{"compound": "Heusler HfAu2In", "system": "Sn-for-In substitution (Sn_{In}), 1 out of 8", "method": "HSE06", "electronic density of states near the Fermi level (within about 0.4 eV) [states/eV per atom]": 0.286}
{"compound": "trigonal ordered Sc0.375Ga0.25Al0.375N", "space_group": "P3m1", "method": "r²SCAN", "calculated largest energy gap near the Fermi level [eV]": 3.080, "calculated HOMO-LUMO gap [eV]": 3.080}
{"compound": "wolframite-type nickel molybdate", "system": "Fe-for-Ni substitution (Fe_{Ni}), 1 out of 4", "method": "r²SCAN+rVV10", "remark": "not the ground state", "energy of substitution [eV]": -0.5}
{"compound": "orthorhombic VCr5", "space_group": "Cmmm", "system": "neutral Cr vacancy (Vac_{Cr}) (next to 8 Cr), 24-atom host supercell, V-rich regime", "method": "optB88-vdW", "remark": "doubtful: it includes the strain energy of another functional's geometry", "E_f [eV]": 3.1}